Simulation summary

rhombohedral RbLaO$_{2}$(0001)/cubic BAs(111)A junction, lattice match 3 by r2SCAN+rVV10 with HSE06 band edges -> valence offset (film less substrate) 0.163 eV, conduction offset (film less substrate) 3.15 eV
orthorhombic ZrPtGe(001)/rhombohedral NaYS$_{2}$(0001) junction by r2SCAN+rVV10 -> shortest distance across 2.54 Å, interface dipole 3.23 eV
NaBaHg6 in P-6m2 by r2SCAN -> net magnetic moment 0.00 μB/atom
tetragonal In(101)/rhombohedral La$_{4}$Ti$_{3}$O$_{12}$(0001) junction by r2SCAN+rVV10 (remark: this method failed a lab check: work of separation) -> work of separation 0.622 J/m²
Immm LiC(112) on Fm-3m BaF2(111) by r2SCAN+rVV10 with HSE06 band edges -> valence offset (film less substrate) 3.41 eV, conduction offset (film less substrate) -0.779 eV
monolayer SnS2 on V(110) by r2SCAN+rVV10 (remark: the sheet didn't stay whole) -> unrelaxed work of separation 8.55 J/m², spacing 1.68 Å, work function of the contact 5.00 eV, change of vacuum level on adding the sheet 1.13 eV
In$_{0.5625}$Al$_{0.375}$Ga$_{0.0625}$As/InAlAs (In content 56.25%) heterojunction, pseudomorphic on InP(001) by HSE06 with spin–orbit coupling -> electron barrier from the first layer into the second 0.0931 eV, hole barrier from the first layer into the second 0.0282 eV, theoretical first layer's gap 1.17 eV, theoretical second layer's gap 1.29 eV
cubic NiSi$_{2}$(110)/tetragonal TiAl$_{3}$(112) junction by r2SCAN+rVV10 -> work of separation 2.72 J/m², shortest distance across 2.46 Å, contact potential 0.481 eV
trigonal SrMg$_{2}$Sb$_{2}$(0001)/hexagonal CdS(10$\bar{1}$0) junction by r2SCAN+rVV10 -> work of separation 0.798 J/m², shortest distance across 2.46 Å, interface dipole -1.45 eV
cubic NbFeSb(110)/cubic InP(110) junction by r2SCAN+rVV10 with HSE06 band edges -> valence offset (film less substrate) 0.820 eV, conduction offset (film less substrate) 0.694 eV
cubic Al(111)/orthorhombic ZnSb(001) junction, lattice match 2 by r2SCAN+rVV10 -> shortest distance across 2.58 Å, interface dipole -0.282 eV
cubic LiBr(110)/orthorhombic InOF(100) junction by r2SCAN+rVV10 -> work of separation 0.967 J/m², shortest distance across 1.85 Å, interface dipole -0.377 eV
hexagonal Zr(10$\bar{1}$0)/orthorhombic CaSO$_{4}$(001) junction by r2SCAN+rVV10 -> shortest distance across 2.25 Å, interface dipole 0.974 eV
InAlAs (In content 18.75%)/AlAsP (P content 25%) heterojunction, pseudomorphic on AlAs(110) by HSE06 with spin–orbit coupling -> electron barrier from the first layer into the second -0.126 eV, hole barrier from the first layer into the second 0.281 eV, theoretical first layer's gap 1.82 eV, theoretical second layer's gap 1.97 eV
P-3m1 TiS2(0001) on I41/amd ZrSiO4(100) by r2SCAN+rVV10 -> work of separation 0.391 J/m², shortest distance across 2.87 Å, interface dipole -0.186 eV
cubic Li(110)/cubic ThTe(100) junction, lattice match 4 by r2SCAN+rVV10 -> work of separation 1.49 J/m², shortest distance across 3.18 Å, contact potential -0.665 eV
tetragonal MnPt(001)/cubic CaSe(100) by r2SCAN+rVV10 with HSE06 band edges (remark: this method failed a lab check: a barrier's change between two metals on one substrate) -> electron barrier 1.32 eV, hole barrier 1.53 eV
tetragonal Mo$_{5}$Si$_{3}$(101)/hexagonal AlN(11$\bar{2}$0) by r2SCAN+rVV10 with HSE06 band edges (remark: this method failed a lab check: a barrier's change between two metals on one substrate) -> electron barrier 2.56 eV, hole barrier 3.08 eV
orthorhombic CuTe(001)/cubic FeS$_{2}$(100) by r2SCAN+rVV10 with HSE06 band edges (remark: this method failed a lab check: a barrier's change between two metals on one substrate) -> electron barrier 0.645 eV, hole barrier 1.59 eV
HfZr in P-6m2 by r2SCAN -> net magnetic moment 0.00 μB/atom
cubic MgAl$_{2}$O$_{4}$(110)/cubic Cu$_{3}$TaTe$_{4}$(110) junction by r2SCAN+rVV10 with HSE06 band edges -> valence offset (film less substrate) -3.37 eV, conduction offset (film less substrate) 2.27 eV
WSeS on HfS3 by r2SCAN+rVV10 with HSE06 band edges -> electron barrier from the lower sheet into the upper 0.599 eV
V/Ge(111) contact by r2SCAN -> interface energy 0.148 J/m²
cubic ZrN(100)/monoclinic Lu$_{2}$Si$_{2}$O$_{7}$(110) junction by r2SCAN+rVV10 -> shortest distance across 2.21 Å, interface dipole -0.738 eV